At the r²SCAN level, diffusion of the N vacancy along the Σ3 (111)[1-10] symmetric tilt grain boundary in rock-salt TiN (remark: not checked against measurements) shows a ΔE_seg (reference: same defect in bulk TiN, negative = segregation favored) of -0.08 eV.